DFT results

crystal, space group, case, experimental value, theory, remark, result
La2NiTiO6, R-3, "neutral Li interstitial, supercell of 30 atoms", -, r²SCAN, not the ground state, largest shift of a host atom 0.645 Å
MgScIr4Ga2, P4/mmm, "neutral Mg vacancy, 32-atom cell", -, HSE, -, density of states within about 0.4 eV of the Fermi level 0.227 states/eV per atom
In2HfSe3, P21/m, -, -, HSE, -, calculated band gap 0.50 eV
Ce2CuPtIn, Pmc21, -, -, PET-OMat-S (machine-learned potential), -, shear modulus (Hill average) 31.05 GPa; Young's modulus (Hill average) 81.87 GPa; highest zone-centre vibration of the computed cell 164.9 cm⁻¹; energy of mixing from Ce2Pt2In and Ce2Cu2In in the P4/mbm structure -26.71 meV/atom; Poisson's ratio (Hill average) 0.318; longitudinal speed of sound in a polycrystal 3.514 km/s
Pb3O4, Pbam, "In-on-Pb substitution (site 1 of 2), on 1 of 12 sublattice sites", Pb3O4 (P42/mbc): band gap = 2.1 eV (n-type), GGA-PBEsol, -, calculated widest gap near the Fermi level 0.713 eV; calculated gap between filled and empty levels 0.000 eV
LaRhSb2, P4/nmm, -, -, MACE-MPA-0 (machine-learned potential), -, volume 25.7 Å³ per atom
Au2Cu, I4/mmm, -, -, r²SCAN, -, density of states within about 0.2 eV of the Fermi level 0.256 states/eV per atom; mean Fermi velocity 11.06 10⁵ m/s
Yb3AgHg2Ge3, Amm2, -, -, GGA-PBEsol, -, longitudinal speed of sound in a polycrystal 3.391 km/s; transverse speed of sound in a polycrystal 1.911 km/s; elastic Debye temperature 229.6 K
FrAgF5, C2/m, -, -, GGA-PBEsol, -, lowest optical phonon at the zone centre (negative if imaginary) 37.75 cm⁻¹
CuSn2, Fm-3m, "Sb-on-Sn substitution, on 1 of 16 sublattice sites", -, r²SCAN, doubtful: it includes the strain energy of another functional's geometry, substitution energy 0.04 eV
AgInTe2, P-4m2, "Ga substituting for In, 1 in 8", -, r2SCAN-L, -, calculated gap between filled and empty levels 0.155 eV
PbZnSeTe, -, "In substituting for Pb in a sheet, 1 in 9", -, r²SCAN, doubtful, ionization potential 5.60 eV